formula	space group	functional	remark	result
orthorhombic CsOsWO6	Imma, No. 74	HSE06	-	calculated min. direct gap 1.98 eV
rhombohedral Ba2Pd6AuBi	R-3, No. 148	r2SCAN	-	per-atom electron population of the occupied Ba(5p) states 6.0; centroid of the occupied Ba 5p PDOS (EF = 0) -13.96 eV; per-atom electron population of the occupied Pd(4d) states 9.5; centroid of the occupied Pd 4d PDOS (EF = 0) -2.59 eV; per-atom electron population of the occupied Au(5d) states 9.7; centroid of the occupied Au 5d PDOS (EF = 0) -4.60 eV
aluminogermanate sodalite Li4Al3Ge3O12Cl	-	r2SCAN	-	DOS effective mass md* of the conduction band 0.51 m0; effective density of states in the conduction band at 300 K 9.1e+18 per cm³; energy separation to the next conduction band 1.62 eV; hole effective mass mh* 28 m0; hole density-of-states effective mass 38 m0; valence band effective density of states Nv at 300 K 5.9e+21 per cm³
AgPdTe3	P-1	r2SCAN+rVV10	-	silver 4d density of states at the Fermi energy per eV per silver atom 0.072; palladium 4d density of states at the Fermi energy per eV per palladium atom 0.22; tellurium 5s density of states at the Fermi energy per eV per tellurium atom 0.024; tellurium 5p density of states at the Fermi energy per eV per tellurium atom 0.47
Y12Ru3In2	I4/mmm	r2SCAN	-	resistivity × MFP, worst axis 36.4 ×10⁻¹⁶ Ω m²; current spin polarisation P -28 %
monoclinic K3Tb2ErO6	C2/m, No. 12	r2SCAN	-	per-atom electron population of the occupied O(2p) states 5.0; occupied O 2p band center relative to the valence band maximum -1.07 eV
orthorhombic Y2In	Pnma, No. 62	r2SCAN	-	formation energy per atom -0.49 eV/atom
rhombohedral LaMgPt4Ga2	R-3m, No. 166	r2SCAN	-	D(EF) with spin-orbit interaction 0.37 per eV per atom
YScS2Br2	Pmm2	r2SCAN+SOC	-	ΔSO 0.19 eV; valence-band spin splitting Δv 0.00 meV; spin splitting of the conduction band 7 meV
C32H28CaO14PbS4	C2/m	r2SCAN+rVV10	-	formation energy per atom -0.42 eV/atom
Sr2GaAlTe5	Cmc21	r2SCAN+rVV10	-	average atomic basin volume of strontium from Bader analysis 20.6 Å³; average atomic basin volume of gallium from Bader analysis 17.1 Å³; average atomic basin volume of aluminum from Bader analysis 9.3 Å³; average atomic basin volume of tellurium from Bader analysis 43.3 Å³
trigonal Sr3MgSb2O9	P-3m1, No. 164	r2SCAN	-	DOS effective mass md* of the conduction band 0.30 m0; effective density of states in the conduction band at 300 K 4.2e+18 per cm³; energy separation to the next conduction band 3.84 eV; hole effective mass mh* 1.9 m0; hole density-of-states effective mass 2.9 m0; valence band effective density of states Nv at 300 K 1.3e+20 per cm³
tetragonal Ti8Zn	I4/mmm, No. 139	r2SCAN	-	bandwidth of hyperbolic dispersion 0.00 eV; mean interband ε″ (800–2500 nm) 49
tetragonal ScZrAl2	P4/mmm, No. 123	r2SCAN	-	largest on-site spin moment (sphere-integrated) 0.27 μ_B
C3H6NO5PZn	P21/c	r2SCAN+rVV10	-	formation energy per atom -1.00 eV/atom
tetragonal Ni5Zn2Al	I4/mmm, No. 139	r2SCAN	-	mean atoms-in-molecules (AIM) charge on Ni -0.48 e; mean atoms-in-molecules (AIM) charge on Zn 0.23 e; mean atoms-in-molecules (AIM) charge on Al 1.97 e
tetragonal CaPd4Pt2	I4/mmm, No. 139	r2SCAN	-	interband ε2 at 3 eV 11; interband ε2 at 5 eV 5.8
Cs5CuO2Se	P4/mmm	r2SCAN+rVV10 shifted to the HSE06 gap	-	refractive index n (λ → ∞) 1.85; high-frequency relative permittivity 3.42; index of refraction at 589 nm 1.93; long-wavelength refractive-index anisotropy 0.019; Δn at 589 nm 0.035; direct-transition absorption onset at α = 1 × 10⁴ cm⁻¹ 2.66 eV
Tb2Ru3Ge5	Ibam	r2SCAN	-	mean atoms-in-molecules (AIM) charge on Tb 1.62 e; mean atoms-in-molecules (AIM) charge on Ru -0.73 e; mean atoms-in-molecules (AIM) charge on Ge -0.21 e
rhombohedral ZnTiO3 (zinc metatitanate)	R-3c, No. 167	r2SCAN shifted to the HSE06 gap	-	refractive index perpendicular to the c axis at 589 nm 2.42; refractive index along the c axis at 589 nm 2.40
FeH3C4PO4	Cc	r2SCAN+rVV10	-	formation energy per atom -0.53 eV/atom
monoclinic Rb2Ac2PaS6	C2/m, No. 12	r2SCAN+rVV10	-	DOS effective mass md* of the conduction band 4.9 m0; effective density of states in the conduction band at 300 K 2.7e+20 per cm³; spacing of the two lowest conduction bands in the spin channel of the CBM 0.00 eV; energy separation to the opposite-spin conduction band minimum 0.11 eV; hole density-of-states effective mass 11 m0; valence band effective density of states Nv at 300 K 9.6e+20 per cm³
orthorhombic Ba3SrSn12	Pmm2, No. 25	r2SCAN	-	density of states at the Fermi level 0.38 per eV per atom
Heusler HoPd2Sn	-	r2SCAN	-	B0 123 GPa
orthorhombic bismuth tungstate	Pca2_1, No. 29	r2SCAN	-	hole effective mass along [010] 2.5 m0; c-axis hole mass mh,c 6.7 m0; hole effective mass along a 6.8 m0
orthorhombic Mo2IrB2	Immm, No. 71	r2SCAN	-	minimum B–B interatomic distance 1.79 angstrom; shortest Ir–B bond length 2.19 angstrom; shortest Mo–B bond length 2.34 angstrom
orthorhombic USiPO	Pmc2_1, No. 26	r2SCAN	-	formation energy per atom -1.37 eV/atom
LiBaScTe3	Cmcm	HSE06	-	calculated min. direct gap 1.51 eV; calculated band gap with SOC 0.99 eV; calculated spin-orbit-corrected direct band-gap energy 1.35 eV
cubic TiPtCuZn	F-43m, No. 216	r2SCAN	-	interband ε2 at 0.5 eV 30; interband ε2 at 0.75 eV 9.6; interband ε2 at 1 eV 24; interband ε2 at 1.25 eV 37; interband ε2 at 1.5 eV 24; interband ε2 at 2 eV 18
hexagonal V4GeC2S	P-6m2, No. 187	r2SCAN	metallic, and in good metals electrons carry most of the heat	Pugh's ratio B/G 1.76; longitudinal elastic wave velocity (vl) 7.63 km/s; shear sound velocity 4.34 km/s; Debye-averaged speed of sound 4.83 km/s; Debye temperature θD 637 K; amorphous limit of the lattice thermal conductivity 1.8 W m⁻¹ K⁻¹
trigonal HoErO2S	P3m1, No. 156	r2SCAN	-	energy separation between the two highest valence bands 0.00 eV
rhombohedral Sc4Zn3Sn	R-3m, No. 166	r2SCAN	-	400–700 nm absorption cross section per volume of a sphere in water in the small-particle limit 16 μm²/μm³; 700–1350 nm absorption cross section per volume of a sphere in water in the small-particle limit 4.1 μm²/μm³